First-principles data

Within ωB97M-V//r2SCAN+rVV10, an inhibitor layer of hexafluoroacetylacetone (enol) (bound by Hhfac + OH* → C5HO2F6* + H2O) on amorphous HfO2 with 6.7 OH/nm² (slab cell with a surface area of 1.19 nm²) (remark: r2SCAN+rVV10 missed its lab check on layers' densities and losses; one patch of a glass that a learned potential made) is found to have a coverage at saturation, defined by site exhaustion or by further molecules gaining over 0.8 eV less than the first of 2.5 molecules per nm².

The reaction [C6H5O3P]H* + MoO2Cl2 → [C6H5O3P]MoO2Cl* + HCl at a full inhibitor layer of phenylphosphonic acid (bound by PhPO3H2 + OH* → PC6H6O3* + H2O; 3.4 per nm²), less one molecule per cell, on amorphous SiO2 with 4.1 OH/nm² (slab cell with a surface area of 1.45 nm²) was studied in HSE06-D3(BJ)//r2SCAN+rVV10 (remark: not checked against measurements; a chelated product may be lower; one patch of a glass that a learned potential made; the slab has a lower form), where its ΔE, separated reactants → adsorbed products equals -0.64 eV and its net reaction energy with reactants and products at infinite separation equals -0.31 eV.

The reaction [C6H5O]* + Hf(NMe2)4 → NMe2* + [C6H5O]Hf(NMe2)3* (Hf(NMe2)4 = tetrakis(dimethylamido)hafnium) at a full inhibitor layer of phenol (bound by phenol → C6H5O* + ½ H2; 2.5 per nm²), less one molecule per cell, on clean ruthenium (0001) surface (slab cell with a surface area of 1.57 nm²) was studied in optB88-vdW//r2SCAN+rVV10 (remark: not checked against measurements), where its ΔE, separated reactants → adsorbed products equals -2.06 eV.

The reaction RuO4 → RuO3* + O* at a full inhibitor layer of methanesulfonic acid (bound by MeSO3H → CH3SO3* + ½ H2; 5.6 per nm²), less one molecule per cell, on bare TiN(100) (1.78 nm² cell) was studied in r2SCAN+rVV10 (remark: not checked against measurements), where its ΔE, separated reactants → adsorbed products equals -3.01 eV.

The reaction HfCp2Me2 → HfC11H13* + CH3* (HfCp2Me2 = bis(cyclopentadienyl)dimethylhafnium) at a full inhibitor layer of 3-hexyne (bound by hexyne → C6H9* + ½ H2; 2.7 per nm²) on clean copper (111) surface (slab cell with a surface area of 1.48 nm²) was studied in r2SCAN+rVV10 (remark: a surface atom is drawn up, over an unknown barrier; an unconfirmed saddle), where its Bader charge of the reacting Hf atom at the transition state equals 1.98 e and its Bader charge of the reacting C atom at the transition state equals -0.31 e.

The reaction Al(iBu)3 → Al(iBu)2* + iBu* (Al(iBu)3 = triisobutylaluminium) at a full inhibitor layer of (dimethylamino)trimethylsilane (bound by SiMe3(NMe2) → SiC5H14N* + ½ H2; 2.0 per nm²), less one molecule per cell, on clean tungsten (110) surface (slab cell with a surface area of 1.48 nm²) was studied in optB88-vdW//r2SCAN+rVV10 (remark: not checked against measurements), where its ΔE, separated reactants → adsorbed products equals -1.87 eV.